Calculated properties

formula & system & theory & remark & lattice const. [Å] & change in the potential step ΔV = V(vacuum above) − V(vacuum below) [mV] & switchable out-of-plane polarization P_2D (half the absolute change in dipole per area) [pC/m] & interlayer sliding barrier, starting from the AbC AcB stacking [meV per unit cell] & sliding barrier per unit area out of AbC AcB stacking [meV/Å²] & interlayer sliding barrier, starting from the AbC BaC stacking [meV per unit cell] \\
\hline
a bilayer of SnSSe (Se-Sn-S from the bottom) on SnS2 sliding from AbC AcB to AbC BaC stacking & sites lettered from the bottom, anions in capitals, strained to a common lattice & LDA & not checked against measurements & 3.656 & -56.8 & 0.252 & 25.67 & 2.217 & 21.16 \\